Simulation summary

MoS4Ta (Pmma) by r2SCAN+D3(BJ) → unit-cell parameter a 12.20 Å, unit-cell edge length b 3.258 Å, lattice parameter c 5.648 Å, calculated density 5.992 g/cm3, mean nearest-neighbour distance 2.422 Å, average interlayer distance d 6.102 Å
GeI2 (R-3m) by r2SCAN+rVV10 → unit-cell parameter a 4.222 Å, lattice parameter c 62.15 Å, calculated density 5.085 g/cm3, mean nearest-neighbour distance 3.000 Å, average interlayer distance d 6.905 Å
Al4CoNi4Ti (Cm) by r²SCAN → unit-cell parameter a 12.20 Å, unit-cell edge length b 4.074 Å, lattice parameter c 5.007 Å, calculated density 6.235 g/cm3, mean nearest-neighbour distance 2.459 Å, interaxial angle β in the conventional cell 105.8 °
GeSi6Sn5 (Cm) by r²SCAN → unit-cell parameter a 11.63 Å, unit-cell edge length b 4.141 Å, lattice parameter c 13.93 Å
In5GaAs4Sb2 (P3m1), Sn substituting for As (site 1 of 4), 1 in 12 by r²SCAN → unit-cell parameter a 4.387 Å, lattice parameter c 21.65 Å, ⟨d⟩ from the doped site to its 4 NNs 2.761 Å, ΔV/V (per-atom volumes) 1.136 %
Ca2I6Mn (P-31m) by r2SCAN+rVV10 → unit-cell parameter a 7.544 Å, lattice parameter c 6.957 Å, calculated density 4.342 g/cm3, mean nearest-neighbour distance 2.976 Å, average interlayer distance d 6.957 Å
3R β-CuCNS (R3m), B substituting for C, 1 in 13 by r²SCAN → unit-cell parameter a 3.778 Å, lattice parameter c 16.42 Å, d_avg (doped site to nearest atom) 1.261 Å, ΔV/V (per-atom volumes) -0.230 %
LaPSc (I4/mmm), Mg dopant on a Sc site (MgSc), on 1 of 10 sublattice sites by r²SCAN → unit-cell parameter a 4.244 Å, lattice parameter c 15.72 Å, ⟨d⟩ from the doped site to its 8 NNs 2.926 Å, ΔV/V (per-atom volumes) -0.333 %
Sb2Se2Te (R3m), Cl substituting for Te, 1 in 7 by r2SCAN+D3(BJ) → unit-cell parameter a 4.139 Å, lattice parameter c 29.38 Å, ⟨d⟩ from the doped site to its 3 NNs 2.974 Å, ΔV/V (per-atom volumes) 0.678 %
FeGa (R-3m), Al dopant on a Fe site (AlFe) (site 2 of 3), on 1 of 13 sublattice sites by PBEsol → unit-cell parameter a 12.28 Å, lattice parameter c 7.608 Å, ⟨d⟩ from the doped site to its 12 NNs 2.587 Å, ΔV/V (per-atom volumes) 1.149 %
Ag2CdGeSe3Te (Cm) by HSE06 → unit-cell parameter a 8.586 Å, unit-cell edge length b 8.428 Å, lattice parameter c 7.494 Å, calculated density 5.670 g/cm3, mean nearest-neighbour distance 2.516 Å, interaxial angle β in the conventional cell 124.2 °
Mo8P5 (Pm), As dopant on a P site (AsP) (site 3 of 5), on 1 of 10 sublattice sites by r²SCAN → unit-cell parameter a 6.559 Å, unit-cell edge length b 3.230 Å, lattice parameter c 9.411 Å, ⟨d⟩ from the doped site to its 7 NNs 2.549 Å, ΔV/V (per-atom volumes) 1.038 %
Mg3Y3CuZnAl (P-6), Lu substituting for Y, 1 in 9 by r²SCAN → unit-cell parameter a 7.463 Å, lattice parameter c 4.186 Å, ⟨d⟩ from the doped site to its 11 NNs 3.217 Å, ΔV/V (per-atom volumes) -0.691 %
beta-BeO, Ru dopant on a Be site (RuBe), on 1 of 16 sublattice sites by HSE06 → unit-cell parameter a 4.685 Å, lattice parameter c 2.744 Å, ⟨d⟩ from the doped site to its 4 NNs 2.019 Å, ΔV/V (per-atom volumes) 6.146 %
Cl3In, Y dopant on an In site (YIn) in a sheet, on 1 of 8 sublattice sites by r²SCAN → unit-cell parameter a 6.516 Å, thickness t measured between outermost atomic centres 2.983 Å, ⟨d⟩ from the doped site to its 6 NNs 2.646 Å, per-atom area change ΔA/A_0 1.532 %
AgAlSe4Si (I-4), Zn dopant on an Ag site (ZnAg), on 1 of 5 sublattice sites by r²SCAN → unit-cell parameter a 5.817 Å, lattice parameter c 10.27 Å, ⟨d⟩ from the doped site to its 4 NNs 2.534 Å, ΔV/V (per-atom volumes) 0.186 %
Cu2ScSi (Cmcm) by r²SCAN → unit-cell parameter a 3.858 Å, unit-cell edge length b 9.463 Å, lattice parameter c 6.348 Å
GaMnPd14 (P4/mmm) by r²SCAN → unit-cell parameter a 5.525 Å, lattice parameter c 7.772 Å
K2O2Pd (Cmc21) by r²SCAN → unit-cell parameter a 3.134 Å, unit-cell edge length b 11.04 Å, lattice parameter c 9.541 Å
CaCo2PSi (I4mm), Ru dopant on a Co site (RuCo), on 1 of 10 sublattice sites by r²SCAN → unit-cell parameter a 3.831 Å, lattice parameter c 9.808 Å, ⟨d⟩ from the doped site to its 4 NNs 2.296 Å, ΔV/V (per-atom volumes) 1.715 %
L12 GeNi3, Ga dopant on a Ge site (GaGe), doped with 25% gallium by r²SCAN → unit-cell parameter a 3.534 Å, ⟨d⟩ from the doped site to its 12 NNs 2.502 Å, ΔV/V (per-atom volumes) 0.026 %
Cu3KSe2 (C2/m), Mg dopant on a Cu site (MgCu) (9-fold site), on 1 of 18 sublattice sites by r²SCAN → unit-cell parameter a 15.26 Å, unit-cell edge length b 3.969 Å, lattice parameter c 8.571 Å, ⟨d⟩ from the doped site to its 9 NNs 2.794 Å, ΔV/V (per-atom volumes) 1.834 %
AgMoNb2Ru4 (P4/mmm) by r²SCAN → unit-cell parameter a 4.366 Å, lattice parameter c 6.424 Å
CuSnTi2 (P4/mmm), Pt dopant on a Cu site (PtCu), on 1 of 8 sublattice sites by r²SCAN → unit-cell parameter a 3.979 Å, lattice parameter c 4.167 Å, ⟨d⟩ from the doped site to its 12 NNs 2.871 Å, ΔV/V (per-atom volumes) 0.368 %